Calculated properties

ordered Mg0.5Cd0.25Hg0.25Te (I-4, tetragonal) was studied in B3PW91, where its calculated E_gap equals 2.22 eV.
Within DFT (PBEsol), the (11-20) surface of PdPt2NiGe2 (P3m1) (6.0 Å film) is found to have a work function φ of 4.91 eV.
A neutral Te interstitial in CaMo6Te6 (P-6) (26-atom cell) was studied in r2SCAN meta-GGA, where its max. displacement of host atoms equals 0.087 Å.
Within DFT (PBEsol), Al4Ga2N5As (Cm, monoclinic) is found to have an electronic density of states near the Fermi level (within about 0.4 eV) of 0.048 states/eV per atom.